Crystal & Symmetry & Theory & Result \\
\hline
Cs$_8$OI$_3$Br$_3$ & R-3m & r2SCAN+rVV10 & NN Cs–O separation 2.92 Å; NN Cs–Br separation 3.57 Å; NN Cs–I separation 3.76 Å \\
Na$_{17}$Al$_5$O$_{16}$ & Cm & r2SCAN & NN Al–O separation 1.74 Å; NN Na–O separation 2.21 Å \\
Na$_2$Sn$_2$Ge$_2$O$_7$ & P-3 & r2SCAN & NN Ge–O separation 1.75 Å; NN Sn–O separation 2.10 Å; NN Na–O separation 2.44 Å \\
TlAuNpS$_3$ & Cmcm & r2SCAN & NN Au–S separation 2.33 Å; NN Np–S separation 2.69 Å; NN Tl–S separation 3.16 Å \\
K2LiIF6 & P-1, No. 2 & r2SCAN & NN Li–F separation 1.79 Å; NN I–F separation 2.03 Å; NN K–F separation 2.56 Å \\
C14H14CdCl2N2O4 & P-1 & r2SCAN+rVV10 & NN H–Cl separation 2.43 Å; NN Cd–Cl separation 2.60 Å \\
Na$_2$ZnGe$_2$S$_6$ & Cc & r2SCAN & NN Ge–S separation 2.17 Å; NN Zn–S separation 2.34 Å; NN Na–S separation 2.79 Å \\
CrCoB$_3$ & Cmcm & r2SCAN & nearest-neighbour spacing d(B–B) 1.72 Å; NN Co–B separation 2.03 Å; NN Cr–B separation 2.27 Å \\
Ti$_3$CoIr$_2$Ga$_2$Al & Amm2 & r2SCAN & NN Co–Al separation 2.43 Å; NN Co–Ga separation 2.44 Å; NN Ir–Al separation 2.59 Å; NN Ti–Ir separation 2.66 Å; NN Ti–Co separation 2.67 Å \\
Na$_2$HfSeS$_2$ & C2/m & r2SCAN & NN Hf–S separation 2.53 Å; NN Hf–Se separation 2.72 Å; NN Na–Se separation 2.78 Å; NN Na–S separation 2.79 Å \\
LiCuP$_3$O$_9$ & P2$_1$2$_1$2$_1$ & r2SCAN & NN P–O separation 1.48 Å; NN Cu–O separation 1.95 Å; NN Li–O separation 2.07 Å \\
Rb$_2$AgPuBr$_6$ & P2$_1$/c & r2SCAN+U & NN Ag–Br separation 2.84 Å; NN Pu–Br separation 2.88 Å; NN Rb–Br separation 3.46 Å \\
Fe$_3$Rh$_4$Cu & R-3m & r2SCAN & NN Fe–Rh separation 2.53 Å; NN Rh–Cu separation 2.60 Å \\
ordered Nb$_2$W$_{2.5}$Mo$_{0.5}$ & P4/mmm & r2SCAN & NN W–Mo separation 2.75 Å; NN Nb–W separation 2.78 Å \\
Rb3YU2Se6 & C2/m & r2SCAN+rVV10 & NN Y–Se separation 2.90 Å; NN U–Se separation 2.97 Å; NN Rb–Se separation 3.41 Å \\
SrIn2Te2Se2 & Cccm & r2SCAN+rVV10 & NN In–Se separation 2.62 Å; NN In–Te separation 2.76 Å; NN Sr–Te separation 3.37 Å \\
Y2P & R-3m & r2SCAN+rVV10 & NN Y–P separation 2.75 Å \\
Cs3NaPu2Cl9 & P-3m1, No. 164 & r2SCAN+U & NN Pu–Cl separation 2.73 Å; NN Na–Cl separation 2.74 Å; NN Cs–Cl separation 3.82 Å \\
Ti$_3$Ni$_2$Ir$_2$ & C2/m & r2SCAN & NN Ti–Ni separation 2.43 Å; NN Ti–Ir separation 2.58 Å \\
RbKNaAs & P-3m1 & r2SCAN+rVV10 & NN Na–As separation 3.09 Å; NN K–As separation 3.48 Å; NN Rb–K separation 3.54 Å \\
Ni2CoTe4 & Imma & r2SCAN & NN Ni–Te separation 2.45 Å; NN Co–Te separation 2.54 Å \\
Cs$_2$CuCdCl$_6$ & I4/mmm & r2SCAN+U+rVV10 & NN Cu–Cl separation 2.31 Å; NN Cd–Cl separation 2.46 Å; NN Cs–Cl separation 3.56 Å \\
Sr$_2$ZnPN & P2$_1$/m & r2SCAN & NN Zn–N separation 1.91 Å; NN Zn–P separation 2.37 Å; NN Sr–N separation 2.49 Å \\
Y$_2$Pd$_3$Ge$_5$ & Ibam & r2SCAN & NN Pd–Ge separation 2.40 Å; NN Y–Ge separation 3.01 Å \\
MnFeO$_3$ & Ibca & r2SCAN+U & NN Mn–O separation 1.87 Å; NN Fe–O separation 1.95 Å \\
LaMg$_3$Ni & P2$_1$/m & r2SCAN & NN Mg–Ni separation 2.70 Å; NN La–Ni separation 2.76 Å \\
Li$_2$ReCl$_6$ & R-3 & r2SCAN+rVV10 & NN Re–Cl separation 2.37 Å; NN Li–Cl separation 2.52 Å \\
RbLiWBr6 & C2/c & r2SCAN+U+rVV10 & NN W–Br separation 2.54 Å; NN Li–Br separation 2.68 Å; NN Rb–Br separation 3.36 Å \\
Cs$_4$La$_3$PaSe$_8$ & R-3m & r2SCAN+rVV10 & NN Pa–Se separation 2.94 Å; NN La–Se separation 3.02 Å; NN Cs–Se separation 3.59 Å \\
LaMn$_2$Al$_{10}$ & Cmcm & r2SCAN & NN Mn–Al separation 2.59 Å; nearest-neighbour spacing d(Al–Al) 2.61 Å; NN La–Al separation 3.19 Å \\
C2H6AlF4N5 & Fdd2 & r2SCAN+rVV10 & NN N–H separation 1.01 Å; NN C–N separation 1.32 Å; NN H–F separation 1.58 Å; NN Al–F separation 1.73 Å \\
UH12C8O6 & P-1, No. 2 & r2SCAN+rVV10 & NN H–C separation 1.09 Å; NN C–O separation 1.26 Å; NN U–O separation 1.77 Å \\